Computed values

KYb2F7 in Cmmm, #65; r²SCAN shifted to the HSE06 gap; refractive index along the a axis at 589 nm: 1.39; refractive index along the b axis at 589 nm: 1.40; index of refraction for c-polarized light (589 nm): 1.40
RbPb2NpBr8 in P2/m, #10; r²SCAN+rVV10 shifted to the HSE06 gap; n(589 nm) at 26° from c: 1.95; refractive index along the b axis at 589 nm: 2.00; refractive index for 589 nm light polarised at an angle of 27° to the a-axis: 2.03
MgInGaF6 in P312, #149; r²SCAN shifted to the HSE06 gap; refractive index perpendicular to the c axis at 589 nm: 1.61; index of refraction for c-polarized light (589 nm): 1.59
RbPbSb in P6_3mc, #186; r²SCAN shifted to the HSE06 gap + spin-orbit coupling; refractive index perpendicular to the c axis at 589 nm: 4.00; index of refraction for c-polarized light (589 nm): 2.85
Cs2PuBr5Cl in I4mm, #107; r²SCAN+rVV10 shifted to the HSE06 gap; refractive index perpendicular to the c axis at 589 nm: 1.97; index of refraction for c-polarized light (589 nm): 1.95
C12H9CoO4 in C2/c, #15; r²SCAN+rVV10 shifted to the HSE06 gap; n(589 nm) at 15° from c: 1.81; refractive index for 589 nm light polarised at an angle of 19° to the a-axis: 1.85; refractive index along the b axis at 589 nm: 1.97
BaSrHfS4 in I4mm, #107; r²SCAN+rVV10 shifted to the HSE06 gap; refractive index perpendicular to the c axis at 589 nm: 2.71; index of refraction for c-polarized light (589 nm): 2.67
CaNi2O4 in P2/c, #13; r²SCAN+U shifted to the HSE06 gap; index of refraction at 589 nm for light polarized perpendicular to the ab-plane: 2.30; refractive index along the a axis at 589 nm: 2.59; refractive index along the b axis at 589 nm: 2.65
Tl2GeF4 in Fmm2; r²SCAN shifted to the HSE06 gap; refractive index along the a axis at 589 nm: 1.86; refractive index along the b axis at 589 nm: 1.86; index of refraction for c-polarized light (589 nm): 1.79
K2HgNpCl6 in R3, #146; r²SCAN+rVV10 shifted to the HSE06 gap; refractive index perpendicular to the c axis at 589 nm: 1.76; index of refraction for c-polarized light (589 nm): 1.78
PbPrO2Cl in P2_1/m, #11; r²SCAN shifted to the HSE06 gap; refractive index nearly perpendicular to (100) at a wavelength of 589 nm: 2.01; n(589 nm) at 3° from c: 2.07; refractive index along the b axis at 589 nm: 2.08
Cd5(BO3)3Cl in Cm, #8; r²SCAN shifted to the HSE06 gap; n(589 nm) at 13° from c: 1.83; refractive index along the b axis at 589 nm: 1.87; refractive index for 589 nm light polarised at an angle of 22° to the a-axis: 1.90
manganese(II) telluride (MnTe) in Pnma, #62; r²SCAN+rVV10 shifted to the HSE06 gap; refractive index along the a axis at 589 nm: 2.88; refractive index along the b axis at 589 nm: 2.85; index of refraction for c-polarized light (589 nm): 2.78; vs measured: MnTe (P63/mmc): refractive index 3.24 (in the basal plane, measured between 8 and 14 um, light propagating along c), refractive index 3.26 (at 589 nm)
C10H14Cl2F5N3Ti in C2/c, #15; r²SCAN+rVV10 shifted to the HSE06 gap; n(589 nm) at 27° from c: 1.58; refractive index for 589 nm light polarised at an angle of 46° to the a-axis: 1.75; refractive index along the b axis at 589 nm: 1.99
TlSnVI6 in P312; r²SCAN+U+rVV10 shifted to the HSE06 gap; refractive index perpendicular to the c axis at 589 nm: 2.43; index of refraction for c-polarized light (589 nm): 2.42
KInS2 in C2/c, #15; r²SCAN+rVV10 shifted to the HSE06 gap; n(589 nm) at 39° from c: 2.15; refractive index along the b axis at 589 nm: 2.17; refractive index for 589 nm light polarised at an angle of 27° to the a-axis: 2.17
MgZnSi2As4 in I-4; r²SCAN shifted to the HSE06 gap; refractive index perpendicular to the c axis at 589 nm: 3.59; index of refraction for c-polarized light (589 nm): 3.65
Ag2ZnSiO4 in Pc, #7; r²SCAN shifted to the HSE06 gap; refractive index along the b axis at 589 nm: 1.99; n(589 nm) nearly ⊥ ab: 1.99; refractive index for 589 nm light polarised at an angle of 7° to the a-axis: 2.00
Ba4Y2Fe2O11 in Pmc2_1, #26; r²SCAN+U shifted to the HSE06 gap; refractive index along the a axis at 589 nm: 2.38; refractive index along the b axis at 589 nm: 2.23; index of refraction for c-polarized light (589 nm): 2.37
NaMnMoF6 in P-31c, #163; r²SCAN+U shifted to the HSE06 gap; refractive index perpendicular to the c axis at 589 nm: 1.54; index of refraction for c-polarized light (589 nm): 1.50
TlCd2InCl8 in C2/m; r²SCAN+rVV10 shifted to the HSE06 gap; refractive index along the b axis at 589 nm: 1.90; refractive index for 589 nm light polarised at an angle of 27° to the a-axis: 1.92; n(589 nm) at 14° from c: 1.96
CsMgPuF6 in Imma, #74; r²SCAN shifted to the HSE06 gap; refractive index along the a axis at 589 nm: 1.51; refractive index along the b axis at 589 nm: 1.51; index of refraction for c-polarized light (589 nm): 1.49
TlCu2HfBr8 in P-1; r²SCAN+rVV10 shifted to the HSE06 gap; refractive index at 589 nm in a direction 23° from the b axis: 1.51; n(589 nm) at 48° from c: 2.09; refractive index for 589 nm light polarised at an angle of 34° to the a-axis: 2.16
beta-K2Hg3Ge2S8; r²SCAN+rVV10 shifted to the HSE06 gap; refractive index along the b axis at 589 nm: 2.24; refractive index for 589 nm light polarised at an angle of 40° to the a-axis: 2.46; n(589 nm) at 44° from c: 2.54